First-principles data

Crystal & Space group & Theory & Result \\
\hline
Lu10CuAu & I4/mmm & vdW-DF-C09 & electronic density of states near the Fermi level (within about 0.4 eV) 1.287 states/eV per atom \\
SrRu2Si2 & I4/mmm & hybrid DFT (HSE06) & electronic density of states near the Fermi level (within about 0.4 eV) 0.211 states/eV per atom; maximum phonon frequency at Γ (simulation cell) 444.7 1/cm \\
Mn2ReFeB4 & Pm & PBEsol+SOC & electronic density of states near the Fermi level (within about 0.4 eV) 0.598 states/eV per atom; maximum local spin moment 2.194 μ_B; magnitude of the largest atomic orbital magnetic moment 0.066 μ_B \\
Nb3Pd & Cmmm & HSE12 & electronic density of states near the Fermi level (within about 0.4 eV) 0.622 states/eV per atom \\
Ni4AlGe3 & Im-3m & DFT (r2SCAN) & electronic density of states near the Fermi level (within about 0.4 eV) 0.377 states/eV per atom; maximum phonon frequency at Γ (simulation cell) 290.4 1/cm; enthalpy of mixing ΔH_mix from the Pm-3m end members NiAl and NiGe 0.414 meV per atom \\
LaAl3 & R-3m & WC & electronic density of states near the Fermi level (within about 0.4 eV) 0.571 states/eV per atom \\
NiSn4 & Fmmm & hybrid DFT (HSE06) & electronic density of states near the Fermi level (within about 0.4 eV) 0.386 states/eV per atom \\
ZrNb3S8 & P-3m1 & HSE06+D3(BJ) & electronic density of states near the Fermi level (within about 0.4 eV) 0.352 states/eV per atom; GH 47.02 GPa; Hill-averaged Young's modulus 110.8 GPa; elastic constant C11 192.2 GPa; elastic constant C12 34.01 GPa; elastic constant C13 11.70 GPa \\
Ta5Nb3Pt2 & Amm2 & r²SCAN+D3(BJ)+SOC & electronic density of states near the Fermi level (within about 0.4 eV) 0.977 states/eV per atom; enthalpy of mixing ΔH_mix from the Fmmm end members Nb4Pt and Ta4Pt 3.836 meV per atom \\
In2TaAlB8 & P6/mmm & hybrid DFT (HSE06) & electronic density of states near the Fermi level (within about 0.4 eV) 0.227 states/eV per atom \\
LaZn & R-3m & DFT (PBEsol) & electronic density of states near the Fermi level (within about 0.4 eV) 0.931 states/eV per atom; GH 28.41 GPa; Hill-averaged Young's modulus 72.42 GPa; maximum phonon frequency at Γ (simulation cell) 123.3 1/cm; Poisson's ratio (Voigt–Reuss–Hill average) 0.274; polycrystalline P-wave velocity 3.677 km s⁻¹ \\
Sr2CuO3 & Immm & DFT (PBEsol) & electronic density of states near the Fermi level (within about 0.4 eV) 0.121 states/eV per atom \\
Ti2CuAl3 & P2/m & SOGGA & electronic density of states near the Fermi level (within about 0.4 eV) 0.526 states/eV per atom \\
SnTe & P3m1 & DFT-LDA & electronic density of states near the Fermi level (within about 0.4 eV) 0.143 states/eV per atom \\
Ti2Rh4SiGe & Cmmm & hybrid DFT (HSE06) & electronic density of states near the Fermi level (within about 0.4 eV) 0.188 states/eV per atom; GH 92.46 GPa; Hill-averaged Young's modulus 245.8 GPa; maximum phonon frequency at Γ (simulation cell) 369.3 1/cm; Poisson's ratio (Voigt–Reuss–Hill average) 0.329; polycrystalline P-wave velocity 6.274 km s⁻¹ \\
Co4Ni2Pt3 & C2/m & DFT (r2SCAN) & electronic density of states near the Fermi level (within about 0.4 eV) 0.834 states/eV per atom; spin polarisation in the vicinity of the Fermi level -63.36 %; maximum local spin moment 2.085 μ_B; enthalpy of mixing ΔH_mix from the P-3m1 end members Ni2Pt and Co2Pt -14.20 meV per atom \\